compound, space group, functional, result, observed
Co₃Al₂Ge, Cmmm, DFT (r2SCAN), calculated density 7.307 g/cm³; ⟨dNN⟩ 2.441 angstrom; a 4.011 angstrom; b-axis lattice constant 12.03 angstrom; lattice parameter c 2.858 angstrom; average of the 14 shortest interatomic distances from the Al site 2.628 angstrom, -
Sc2SnSe5, P-1, rVV10, calculated density 4.684 g/cm³; ⟨dNN⟩ 2.663 angstrom; a 5.605 angstrom; b-axis lattice constant 6.719 angstrom; lattice parameter c 6.844 angstrom; average of the 3 shortest interatomic distances from the Sc site 2.666 angstrom, -
Zr₂TiRh, P4/mmm, DFT (r2SCAN), calculated density 7.353 g/cm³; ⟨dNN⟩ 2.872 angstrom; a 3.293 angstrom; lattice parameter c 6.941 angstrom; average of the 12 shortest interatomic distances from the Rh site 2.990 angstrom, -
NaLi₅, P6̄2m, DFT-PBEsol, calculated density 0.701 g/cm³; ⟨dNN⟩ 3.129 angstrom; a 5.509 angstrom; lattice parameter c 5.199 angstrom; mean Na–neighbor distance (12 nearest neighbors) 3.212 angstrom; mean Li–neighbor distance (12 nearest neighbors) 3.177 angstrom, -
Ta₃B₂, P4/mbm, DFT (r2SCAN), calculated density 14.91 g/cm³; ⟨dNN⟩ 2.240 angstrom; a 6.183 angstrom; lattice parameter c 3.289 angstrom; mean first-shell distance at the Ta site 2.587 angstrom, "density 15 g/cm³ (X-ray), a = 6.184 Å (U3Si2 type)"
Ba₃SrHf₂Se₆S₂, C2, DFT (r2SCAN), calculated density 5.048 g/cm³; ⟨dNN⟩ 2.630 angstrom; a 11.23 angstrom; b-axis lattice constant 7.899 angstrom; lattice parameter c 10.35 angstrom; β angle of the conventional unit cell 91.31 deg, -
Hf2InC, R3m, DFT (r2SCAN), calculated density 11.40 g/cm³; ⟨dNN⟩ 2.481 angstrom; a 3.305 angstrom; lattice parameter c 22.34 angstrom; average of the 6 shortest interatomic distances from the C site 2.266 angstrom, Hf2InC (P63/mmc): density 11.57 g/cm³ (theoretical density from lattice parameters)
Lu3ScN2O3, Cm, DFT (r2SCAN), calculated density 8.478 g/cm³; ⟨dNN⟩ 2.159 angstrom; a 10.89 angstrom; b-axis lattice constant 3.280 angstrom; lattice parameter c 8.345 angstrom; β angle of the conventional unit cell 121.9 deg, -